Calculated properties

NaLiBi2Te2Se2 (R-3m), neutral Bi vacancy, Bi-rich by r2SCAN+rVV10 -> defect formation energy 2.92 eV
CaY2Co2Si3O12 (I41/acd), neutral oxygen vacancy defect (Vac_O), O-rich conditions by r2SCANh -> defect formation energy 6.10 eV
CdZnTe2 (P-4m2), neutral zinc vacancy defect (Vac_Zn), Zn-rich conditions by r2SCAN+rVV10 -> defect formation energy 2.54 eV
Ca15AgGe16N32 (I-4), neutral N vacancy, N-rich by r2SCAN meta-GGA -> defect formation energy 0.17 eV
FeCo3Pt2 (Cmmm), neutral Fe vacancy, Fe-rich by r2SCAN meta-GGA -> defect formation energy 2.22 eV
ZnTiN2 (Pna21), neutral Ti vacancy, Ti-rich by r2SCAN meta-GGA -> defect formation energy 9.71 eV
Ti4Ge2N3 (R-3m), neutral Ge vacancy, Ge-rich by r2SCAN meta-GGA -> defect formation energy 0.04 eV
delafossite CuAlO2 (R-3m), neutral copper vacancy defect (Vac_Cu), Cu-rich conditions by DFT (PBEsol) -> defect formation energy 1.06 eV
Ni5MnO6 (P-3m1), neutral nickel vacancy defect (Vac_Ni), Ni-rich conditions by r2SCAN+U -> defect formation energy 1.89 eV
NiTh(BO3)2 (R-3), neutral oxygen vacancy defect (Vac_O), O-rich conditions by r2SCAN+U -> defect formation energy 7.58 eV
YIn2(BO3)3 (C2/c), neutral O vacancy, O-rich by HSE06 hybrid DFT -> defect formation energy 5.77 eV
Cs11La13N2S23 (Pm), neutral La vacancy, La-rich by r2SCAN meta-GGA -> defect formation energy 3.83 eV